Simulation summary

Rb<sub>2</sub>TaSBr<sub>5</sub> (I4mm) by HSE06 hybrid DFT => density 4.247 g/cm3, average nearest-neighbour interatomic distance 2.761 Å, unit cell dimension a 7.460 Å, c-axis length 11.01 Å, average Rb-site bond length (12 nearest neighbors) 3.789 Å
Ni<sub>3</sub>Fe<sub>2</sub>Co (Amm2) by DFT (PBEsol) => density 9.022 g/cm3, average nearest-neighbour interatomic distance 2.450 Å, unit cell dimension a 4.025 Å, cell parameter along the b axis 2.452 Å, c-axis length 12.94 Å, average distance from the Ni site to the atoms in its nearest-neighbour shell 2.578 Å
FeSe<sub>4</sub> (C2/m) by r2SCAN meta-GGA => density 6.061 g/cm3, average nearest-neighbour interatomic distance 2.354 Å, unit cell dimension a 11.56 Å, cell parameter along the b axis 3.640 Å, c-axis length 4.948 Å, angle between the a and c axes of the conventional cell 101.9 degrees
Y3AuIn5 (P-62m) by DFT (PBEsol) => density 8.046 g/cm3, average nearest-neighbour interatomic distance 2.921 Å, unit cell dimension a 7.481 Å, c-axis length 4.419 Å, average Au-site bond length (9 nearest neighbors) 2.922 Å
Ga<sub>2</sub>TeSe (P-3m1), P-3m1 ordering, 17% unlike pairs by HSE06+D3 => density 5.131 g/cm3, average nearest-neighbour interatomic distance 2.506 Å, unit cell dimension a 3.922 Å, c-axis length 33.62 Å
Zn<sub>4</sub>SSe<sub>3</sub> (Pmc2<sub>1</sub>) by HSE06 hybrid DFT => density 4.936 g/cm3, average nearest-neighbour interatomic distance 2.409 Å, unit cell dimension a 7.955 Å, cell parameter along the b axis 6.883 Å, c-axis length 6.520 Å
MoCoNiSi<sub>6</sub> (Imm2) by r2SCAN meta-GGA => density 5.142 g/cm3, average nearest-neighbour interatomic distance 2.329 Å, unit cell dimension a 3.626 Å, cell parameter along the b axis 6.248 Å, c-axis length 10.89 Å, average Mo-site bond length (8 nearest neighbors) 2.551 Å
MnRuPt<sub>6</sub> (Fm-3m) by DFT (PBEsol) => density 18.89 g/cm3, average nearest-neighbour interatomic distance 2.742 Å, unit cell dimension a 7.755 Å, average Ru-site bond length (12 nearest neighbors) 2.742 Å
Hg<sub>2</sub>SnSiP<sub>4</sub> (Ama2) by r2SCAN meta-GGA => density 5.964 g/cm3, average nearest-neighbour interatomic distance 2.346 Å, unit cell dimension a 8.191 Å, cell parameter along the b axis 8.165 Å, c-axis length 11.19 Å
CdSnCl<sub>6</sub> (R-3) by r2SCAN meta-GGA => density 3.688 g/cm3, average nearest-neighbour interatomic distance 2.482 Å, unit cell dimension a 6.313 Å, c-axis length 17.37 Å, average Sn-site bond length (6 nearest neighbors) 2.458 Å
Au<sub>2</sub>InGaTe<sub>4</sub> (I-42m) by DFT (PBEsol) => density 7.272 g/cm3, average nearest-neighbour interatomic distance 2.696 Å, unit cell dimension a 6.303 Å, c-axis length 12.52 Å, average Au-site bond length (4 nearest neighbors) 2.695 Å
HfSi<sub>3</sub>C<sub>4</sub> (Amm2) by r2SCAN meta-GGA => density 5.505 g/cm3, average nearest-neighbour interatomic distance 1.919 Å, unit cell dimension a 3.191 Å, cell parameter along the b axis 6.466 Å, c-axis length 9.088 Å, average Hf-site bond length (4 nearest neighbors) 2.090 Å
Sr<sub>4</sub>Rh<sub>3</sub>P (Pmm2) by r2SCAN meta-GGA => density 5.312 g/cm3, average nearest-neighbour interatomic distance 2.693 Å, unit cell dimension a 4.489 Å, cell parameter along the b axis 4.694 Å, c-axis length 10.24 Å, average distance from the Rh site to the atoms in its nearest-neighbour shell 2.868 Å
TiNi<sub>6</sub>Al (Pmm2) by DFT (PBEsol) => density 7.950 g/cm3, average nearest-neighbour interatomic distance 2.470 Å, unit cell dimension a 4.040 Å, cell parameter along the b axis 5.054 Å, c-axis length 4.368 Å, average Ni-site bond length (12 nearest neighbors) 2.506 Å
Pt<sub>5</sub>S<sub>5</sub>O<sub>3</sub> (Cm) by r2SCAN meta-GGA => density 8.542 g/cm3, average nearest-neighbour interatomic distance 2.181 Å, unit cell dimension a 12.44 Å, cell parameter along the b axis 6.612 Å, c-axis length 5.811 Å, angle between the a and c axes of the conventional cell 105.6 degrees
La<sub>5</sub>N<sub>4</sub>As (Immm) by r2SCAN meta-GGA => density 6.572 g/cm3, average nearest-neighbour interatomic distance 2.589 Å, unit cell dimension a 3.814 Å, cell parameter along the b axis 5.641 Å, c-axis length 19.39 Å, average N-site bond length (6 nearest neighbors) 2.716 Å
La<sub>2</sub>Co<sub>4</sub>SiGeN<sub>2</sub> (Amm2), alternating spin-up and spin-down (010) planes by DFT (PBEsol) => density 7.726 g/cm3, average nearest-neighbour interatomic distance 2.067 Å
Hf<sub>3</sub>Zn<sub>5</sub> (Pmmm) by r2SCAN meta-GGA => density 10.64 g/cm3, average nearest-neighbour interatomic distance 2.788 Å, unit cell dimension a 3.824 Å, cell parameter along the b axis 4.191 Å, c-axis length 8.393 Å, average Zn-site bond length (12 nearest neighbors) 2.872 Å
CuSiP<sub>2</sub> (Ima2) by r2SCAN meta-GGA => density 3.616 g/cm3, average nearest-neighbour interatomic distance 2.233 Å, unit cell dimension a 7.351 Å, cell parameter along the b axis 7.520 Å, c-axis length 10.21 Å, average Cu-site bond length (4 nearest neighbors) 2.244 Å
HfNi4Li (F-43m) by r2SCAN meta-GGA => density 9.339 g/cm3, average nearest-neighbour interatomic distance 2.490 Å, unit cell dimension a 6.686 Å, average Li-site bond length (16 nearest neighbors) 2.801 Å
RbKCu<sub>4</sub>Cl<sub>4</sub>I<sub>2</sub> (Pm) by HSE06 hybrid DFT => density 3.799 g/cm3, average nearest-neighbour interatomic distance 2.560 Å, unit cell dimension a 7.392 Å, cell parameter along the b axis 5.452 Å, c-axis length 9.031 Å, angle between the a and c axes of the conventional cell 111.6 degrees
Mg2LiAlSe4 (I-42m, No. 121) by DFT (PBEsol) => density 3.361 g/cm3, average nearest-neighbour interatomic distance 2.460 Å, unit cell dimension a 5.912 Å, c-axis length 11.26 Å, average Li-site bond length (4 nearest neighbors) 2.559 Å
CaMg3La2Ir4 (C222) by r2SCAN meta-GGA => density 8.913 g/cm3, average nearest-neighbour interatomic distance 2.735 Å, unit cell dimension a 5.973 Å, cell parameter along the b axis 12.08 Å, c-axis length 5.987 Å, average Ir-site bond length (9 nearest neighbors) 2.945 Å
Ti<sub>3</sub>TaTl<sub>2</sub>C<sub>2</sub> (P3m1) by r2SCAN meta-GGA => density 10.23 g/cm3, average nearest-neighbour interatomic distance 2.359 Å, unit cell dimension a 3.160 Å, c-axis length 14.21 Å, average Tl-site bond length (12 nearest neighbors) 3.098 Å